First-principles data

Within optPBE-vdW, a neutral missing Pd atom (VPd) (site 3 of 4) in CaZr2Pd9 (P4/mmm) (24-atom cell, from the pure elements) (remark: doubtful: it includes the strain energy of another functional's geometry) is found to have a formation energy E_f of 1.87 eV.
A neutral Pt-on-Te antisite in Pt2S2SeTe (P2/m) (24-atom cell, from the pure elements) was studied in HSE06 (remark: doubtful: it includes the strain energy of another functional's geometry), where its formation energy E_f equals 0.67 eV.
The neutral B interstitial (B_i) in Mg3Y3RhPd2 (P31m) (27-atom cell, from the pure elements) was studied in r²SCAN+rVV10, where its formation energy E_f equals 1.04 eV.
A neutral missing In atom (VIn) (site 1 of 2) in RbYIn2Cl6 (R3) (30-atom cell, from the pure elements) was studied in PBEsol, where its formation energy E_f equals 1.26 eV.
Within LAK, a neutral Al-on-Ti antisite defect (AlTi) (next to 4 Al, 6 Nb and 4 Ti) in Ti3Nb2Al2 (R-3m) (28-atom cell, from the pure elements) (remark: doubtful: it includes the strain energy of another functional's geometry) is found to have a formation energy E_f of -0.43 eV.
A neutral Pd vacancy in MgPt6Pd (Fm-3m) (32-atom cell, from the pure elements) was studied in HSE06 (remark: doubtful: it includes the strain energy of another functional's geometry), where its formation energy E_f equals 1.56 eV.
A neutral missing Pd atom (VPd) (next to 1 Co and 11 Pd) in CoPd8 (I4/mmm) (27-atom cell, Pd-rich) was studied in PBEsol, where its formation energy E_f equals 1.60 eV.
Within HSE06, a neutral Zn interstitial in Mg3Y3Ir2Zn (P31m) (27-atom cell, from the pure elements) (remark: doubtful: it includes the strain energy of another functional's geometry) is found to have a formation energy E_f of 1.67 eV.
A neutral missing Sn atom (VSn) in NiSn2 (Fm-3m) (24-atom cell, Ni-rich) was studied in PET-OMat-S (machine-learned potential), where its formation energy E_f equals 0.40 eV.
Within vdW-DF-C09, a neutral Sb-on-In antisite defect (SbIn) (site 3 of 4) in In4Al4As5Sb3 (Cm) (32-atom cell, from the pure elements) (remark: doubtful: it includes the strain energy of another functional's geometry) is found to have a formation energy E_f of 1.60 eV.
A neutral Si vacancy (site 1 of 3) in Ti13Si3 (Pmm2) (32-atom cell, Si-rich) was studied in r²SCAN+rVV10, where its formation energy E_f equals 4.37 eV.
A neutral Au-on-Ca antisite in CaAu2GaGe (P4/nmm) (30-atom cell, from the pure elements) was studied in LDA (remark: doubtful: it includes the strain energy of another functional's geometry), where its formation energy E_f equals 3.97 eV.
A neutral Sc vacancy in LaY2ScIn4 (R-3m) (32-atom cell, from the pure elements) was studied in r²SCAN, where its formation energy E_f equals 1.23 eV.
A neutral native Al interstitial (Al_i) in LaAl2Si2 (P-3m1) (45-atom cell, from the pure elements) was studied in r²SCAN+SOC, where its formation energy E_f equals 0.92 eV.
Within LDA, a neutral H vacancy (site 2 of 3) in Rb4KH5 (R-3m) (40-atom cell, from the pure elements) (remark: doubtful: it includes the strain energy of another functional's geometry) is found to have a formation energy E_f of 0.78 eV.
A neutral native Ca interstitial (Ca_i) in CaI2 (calcium iodide) (R-3m) (36-atom cell, I-rich) was studied in rVV10, where its formation energy E_f equals 7.13 eV.
Within rVV10, a neutral missing Te atom (VTe) (site 1 of 3) in Ga4Al4Te3Se5 (P3m1) (48-atom cell, from the pure elements) is found to have a formation energy E_f of 1.83 eV.
Within HSE06, a neutral missing Ag atom (VAg) in CaPd2Ag4 (I4/mmm) (28-atom cell, from the pure elements) (remark: doubtful: it includes the strain energy of another functional's geometry) is found to have a formation energy E_f of 0.40 eV.
Within HSE06, a neutral B interstitial in Sn2Te3 (R-3m) (35-atom cell, Sn-rich) (remark: doubtful: it includes the strain energy of another functional's geometry) is found to have a formation energy E_f of 1.36 eV.
Within PBEsol, a neutral Ru-on-Hf antisite in Sc2HfRu3 (P-3m1) (36-atom cell, from the pure elements) is found to have a formation energy E_f of 2.31 eV.
A neutral missing Mg atom (VMg) in MgTi2Pd4Zn (R-3m) (32-atom cell, from the pure elements) was studied in N12 (remark: doubtful: it includes the strain energy of another functional's geometry), where its formation energy E_f equals 2.25 eV.
A neutral missing In atom (VIn) (site 1 of 6) in In6AlP5Sb2 (P1) (28-atom cell, from the pure elements) was studied in SevenNet-0 (machine-learned potential), where its formation energy E_f equals 1.21 eV.
Within PBEsol, a neutral Ga vacancy in La2Ga2Sn (P4/mbm) (30-atom cell, from the pure elements) is found to have a formation energy E_f of 1.25 eV.
Within r²SCAN, a neutral missing N atom (VN) in Ti3ZnN2 (P6_3/mmc) (48-atom cell, from the pure elements) is found to have a formation energy E_f of 4.16 eV.